{"formula": "first intermediate in the aqueous cleavage of the Si-O bond of Si(OH)3-OSn(OH)3 (a cluster model of a silicate of Sn) by F⁻", "case": "3 further explicit waters, etchant at 1 mol/L, associative path; at this point: adduct", "xc": "ωB97M-V/SMD//B3LYP-D4", "Wiberg index of the scissile Si–O bond to the leaving group": 0.64, "IAO net charge q(Si) of the central atom [e]": 1.90, "IAO charge on the leaving O [e]": -1.08, "Wiberg bond index of the newly formed Si–F bond": 0.46}
{"formula": "amorphous InGaZnO4 (cooled at 270 K/ps)", "case": "O atom (bonded to 2 In and 2 Zn; 3.53 Å from the defect) at interstitial H (charge +1; as a hydroxyl; nearest metals Zn at 2.5 Å, In at 2.8 Å, In at 2.8 Å, Ga at 3.0 Å and In at 3.1 Å)", "xc": "HSE06 on r2SCAN geometries", "remark": "such values missed their lab check; a learned potential made the glass", "nuclear quadrupole coupling constant C_Q of ¹⁷O [MHz]": 3.23}
{"formula": "aqueous conversion of [Co(H3SiO4)(H2O)5]²⁺ (octahedral, singlet, ligand bound by 1 O, protonated at O ×3) to [Co(H3SiO4)(H2O)5]²⁺ (octahedral, quintet, ligand bound by 1 O, protonated at O ×3)", "case": "ligand, in any protonation state: silicate", "xc": "ωB97M-V/SMD//B3LYP-D4 with 12 explicit outer waters and a learned potential's vibrations", "remark": "not checked against measurements; unsure by about 10 kJ/mol", "ΔG° at 25 °C [kJ/mol]": 25.0}
{"formula": "the aqueous equilibrium [Fe(H2O)6]³⁺ + C2H3N4⁻ ⇌ [Fe(C2H4N4)(OH)(H2O)4]²⁺ + H2O", "case": "ligand, in any protonation state: 3-amino-1,2,4-triazole", "xc": "ωB97M-V/SMD//B3LYP-D4 with 12 explicit outer waters", "remark": "this method missed its lab check; the method's mean absolute error on like measurements is 1.8 log units", "log K for binding at 25 °C": 12.6, "standard Gibbs free energy change for the reaction at 25 °C [kJ/mol]": -72.1}
{"formula": "OH-terminated Cu2O(100) (5.6 bridging groups per nm², a model for native Cu oxide) relative to methyl-terminated amorphous SiO2 (2.8 Si-CH3 and 1.4 OH per nm², a model for SiOCH)", "case": "initial uptake of bis(ethylcyclopentadienyl)ruthenium after the inhibitor acetylacetone (enol) (100 Pa; a layer with a one-molecule gap in each cell wherever it stays), precursor pressure of 10 Pa", "xc": "transition-state theory on optB88-vdW//r2SCAN+rVV10 (no better than guessing on published processes)", "remark": "r2SCAN+rVV10 missed its lab check on sticking probabilities; first steps on ideal surfaces, not a film's selectivity; one patch of a glass that a learned potential made; the slab may have a lower form; this approach missed its lab check on selectivity; uptake on SiOCH may be too high; uptake on oxidised Cu may be too low", "log₁₀ of the uptake selectivity ratio, oxidized Cu over SiOCH, at 250 °C": 5.9, "log₁₀ of the uptake selectivity ratio, oxidized Cu over SiOCH, at 350 °C": 4.2}
{"formula": "near-interface Si dangling bond with two Si and one O back-bonds at SiO2 on Si-strained Si0.75Ge0.25(001)", "case": "0.7 Å into the Si0.75Ge0.25 from interface 2, total charge -1, reaction: Si-H + H in a bond of the channel → bare Si + H2", "xc": "HISS", "remark": "one path at one site in one model; the bonds that change differ from those named; the same calculation in HSE06 missed its lab check", "ΔE‡ (forward) [eV]": 1.22}
{"formula": "amorphous HfO2 with 6.7 OH per nm²", "case": "reaction O-H* + Ru(EtCp)2 → O-Ru(EtCp)* + EtCpH (Ru(EtCp)2 = bis(ethylcyclopentadienyl)ruthenium) at a full inhibitor layer of bis(dimethylamino)dimethylsilane (bound by SiMe2(NMe2)2 + H* → SiC4H12N* + C2H7N; 1.7 per nm²), 1.19 nm² cell", "xc": "optB88-vdW//r2SCAN+rVV10", "remark": "not checked against measurements; a surface atom is drawn up, over an unknown barrier; one patch of a glass that a learned potential made; the separated products may be too high", "ΔE, separated reactants → separated products [eV]": 2.79}
{"formula": "(0001)-oriented α-Al2O3 with its surface hydroxylated to 15.3 bridging OH per nm²", "case": "C atom (bonded to 3 H and B; one of 3 alike) of intact adsorbed BMe3, adsorbate coverage of 0.73 per nm²", "xc": "r2SCAN ΔSCF on r2SCAN+rVV10 geometries", "remark": "not checked against measurements", "core-level C 1s binding-energy shift (relative to C bonded to 3 H and B in gaseous BMe3) [eV]": -1.98, "initial-state part of the C 1s shift (relative to C bonded to 3 H and B in gaseous BMe3) [eV]": -0.86, "final-state (screening) part of the C 1s shift (relative to C bonded to 3 H and B in gaseous BMe3) [eV]": -1.12}
{"formula": "neutral complex [MoO2Cl(OH)(H2O)2] in water", "case": "singlet state, octahedral geometry", "xc": "B3LYP-D4/C-PCM with 12 explicit outer waters", "mean bond length ⟨Mo–Cl⟩ [Å]": 2.460, "mean Mo–oxo bond distance [Å]": 1.713, "mean Mo–OH bond distance [Å]": 1.887, "mean bond length ⟨Mo–O_w⟩ [Å]": 2.234, "count of donated hydrogen bonds to outer-sphere water": 5, "no. of H-bonds accepted from outer H₂O": 3}
{"formula": "bare (010) surface of NiSi (space group Pnma, b < a and b < c)", "case": "F atom (in F5Mo; bonded to Mo; one of 2 alike) of reacted MoF6 (split into F4Mo (on Ni and Si) and 2 × F (on Si)), adsorbate coverage of 0.89 per nm²", "xc": "r2SCAN ΔSCF on r2SCAN+rVV10 geometries", "remark": "not checked against measurements; the thin slab distorts; the surface is metastable, as it has a lower form; other products may be lower", "ΔBE(F 1s) vs. F bonded to Mo in MoF6(g) (adsorbate-free surface work function Φ added) [eV]": -4.88, "F 1s BE shift, initial-state part (adsorbate-free surface WF added, reference: F bonded to Mo in gas-phase MoF6) [eV]": -2.06, "final-state effect on the F 1s core-electron binding energy shift from F bonded to Mo in gaseous MoF6, with energy scales aligned by adding the adsorbate-free surface's work function [eV]": -2.82}
{"formula": "the reaction Ru(tmm)(CO)3* → Ru(CH2C(CH)CH2)(CO)3* + H* on Ru(0001) precovered with 3.8 NH per nm²", "case": "1.59 nm² cell, tmm: trimethylenemethane", "xc": "harmonic transition-state theory on RPBE//rev-vdW-DF2", "remark": "an adsorbed state may be short-lived; may be too fast, as any rise to the separated fragments isn't counted", "base-10 logarithm of the forward reaction rate constant in s⁻¹ at 200 °C": 8.8, "base-10 logarithm of the forward reaction rate constant in s⁻¹ at 300 °C": 9.5, "base-10 logarithm of the forward reaction rate constant in s⁻¹ at 400 °C": 10.0}
{"formula": "Y + NH2 dissociation channel of the isolated Y(NH2) molecule", "xc": "ωB97M-V//ωB97X-D3(BJ)", "remark": "not checked against measurements; an atom's spin-orbit lowering may be too small", "bond strength (BDE, 0 K) [eV]": 4.24}
{"formula": "aqueous cleavage of the Si-F bond of SiF3-F by HO2⁻ (keeping its O-O bond)", "case": "associative pathway, 3 additional explicit waters, etchant concentration 1 mol/L", "xc": "ωB97M-V/C-PCM//B3LYP-D4", "remark": "this method missed its lab check", "Gibbs energy of activation at 25 °C taken as the largest increase from the reactants or any preceding minimum on or off the reaction path [kJ/mol]": 68.4, "lg(k/s⁻¹) per bond from Eyring theory at 25 °C and c(etchant) = 1 mol/L": 0.8}
{"formula": "vacancy of Sb beside a vacancy of Sb in free-standing monolayer antimonene (buckled honeycomb)", "xc": "HSE06", "remark": "depends on the cell's size; not checked against measurements", "pair binding energy (> 0 is attractive) for neutral pair from neutral constituents [eV]": 1.54}
{"formula": "clean (001) face of TiSi2 in the C54 structure", "case": "surface Ti atom (bonded to H and 8 Si; level with the adsorbate-free surface's top heavy atom) beside reacted HBr (split into Br (on Ti) and H (on Si and Ti)), adsorbate coverage of 0.64 per nm²", "xc": "r2SCAN on r2SCAN+rVV10 geometries", "remark": "the thin slab distorts; the surface is metastable, as it has a lower form; other products may be lower", "Ti Bader charge (ground state) [e]": 1.25, "final-state partial charge on Ti from Bader analysis, including the charge of the core hole [e]": 0.85}
{"formula": "the reaction CHC(O)CHO* + O* → CHC(O)CO* + OH* on Cu(111)", "xc": "rev-vdW-DF2", "remark": "not checked against measurements", "reaction energy with each species adsorbed separately [eV]": 0.02}
{"formula": "dissociation of adsorbed HBr into adsorbed Br and H on Mo(110) with 8.0 preadsorbed N atoms per nm²", "case": "1.12 nm² of surface per periodic cell", "xc": "harmonic transition-state theory on r2SCAN+rVV10//rev-vdW-DF2", "remark": "the same calculation in rev-vdW-DF2 missed its lab check on clean surfaces' barriers; the layer rearranges into a higher form than its reference, and a lower one may exist; the barrier may be far too high, as the top wasn't joined to the reactant; no saddle, as the path falls straight to the products", "base-10 logarithm of the forward reaction rate constant in s⁻¹ at 200 °C": 8.6, "base-10 logarithm of the forward reaction rate constant in s⁻¹ at 300 °C": 9.5, "base-10 logarithm of the forward reaction rate constant in s⁻¹ at 400 °C": 10.1, "log10 of the backward rate constant in site⁻¹ s⁻¹ at 300 °C and unit coverages": -1.8}
{"formula": "gas-phase dissociative ionization e⁻ + BF3(thf) → BF3 + THF⁺ + 2 e⁻", "case": "thf: tetrahydrofuran", "xc": "B2GP-PLYP-D3(BJ)//ωB97X-D3(BJ)", "remark": "not checked against measurements", "0 K thermochemical threshold energy [eV]": 10.03}
{"formula": "Ir", "sg": "Fm-3m", "case": "in shear on (110) along [1-10], other stresses relaxed", "xc": "PBEsol", "remark": "past the first instability in r2SCAN", "true shear stress τ at γ = 14% [GPa]": 24.7, "true shear stress τ at γ = 17.5% [GPa]": 28.9, "true shear stress τ at γ = 21% [GPa]": 31.7, "true shear stress τ at γ = 24.5% [GPa]": 33.0, "true shear stress τ at γ = 26.3% [GPa]": 33.1, "true shear stress τ at γ = 28% [GPa]": 33.0}
{"formula": "Pca2₁ HfO2 with Sc on 6.25% and Nb on 6.25% of the cation sites", "case": "σ = 0, Hf28Sc2Nb2O64 SQS (one configuration), monodomain, direction 1 = longest axis, direction 3 = +P defined from the fluorite structure", "xc": "HSE06", "remark": "not checked against measurements", "33 component of the piezoelectric stress tensor e [C/m2]": -1.32, "31 component of the piezoelectric stress tensor e [C/m2]": -2.16, "32 component of the piezoelectric stress tensor e [C/m2]": -1.51, "15 component of the piezoelectric stress tensor e [C/m2]": -0.37, "24 component of the piezoelectric stress tensor e [C/m2]": 0.57}
{"formula": "rutile TiO2", "case": "(111) film clamped to the lattice of IrO2, space group Cm, the ideal rutile cell's axes a ≤ b, single domain at 0 K and fixed strain", "xc": "LDA", "remark": "the same calculation in r2SCAN+rVV10 missed its lab check; a very soft mode makes the permittivity uncertain normal to the film; functionals disagree on whether it's polar; its symmetry isn't settled; undoped rutile TiO2 comes out much too soft", "smallest principal value of the zero-frequency dielectric tensor": 75.2, "intermediate principal static relative permittivity": 168, "lower bound on the highest principal static permittivity": 620}
{"formula": "the fcc Ir(111) / 15 atomic planes of N-terminated rock-salt TiN(111) / fcc Ir(111) junction", "case": "listed from the bottom up, matched at 16:13:16 surface cells, strained by up to 0.5%, each crystal's close-packed rows turned from the last one's by 14° then 14°, the two leads twinned", "xc": "RPBE", "remark": "the same calculation in r2SCAN missed its lab check; an idealized interface; a lower structure may exist", "work of adhesion of the interface between the lower Ir and the TiN layer [J m-2]": 1.12, "interfacial adhesion energy of the top Ir on TiN [J m-2]": 1.16}
{"formula": "Cl-terminated Si(001)-(2×1)", "case": "reaction Ge2H6(g) + Cl* → GeH3* + GeH3Cl(g) (exchange with a surface group; the two bonds swap partners) at a surface Si atom, cell cross-section 2.36 nm² parallel to the surface", "xc": "ωB97M-V//r2SCAN+rVV10", "remark": "not checked against measurements; other bonds change too; the product isn't quite the equation's", "energy of reaction between isolated reactants and isolated products [eV]": 1.43, "E_rxn with the gaseous product still adsorbed, relative to the separated reactants [eV]": 1.39}
{"formula": "gaseous PH2Cl", "case": "name: chlorophosphine", "xc": "B2GP-PLYP-D3(BJ)//ωB97X-D3(BJ)", "vertical IE [eV]": 10.17}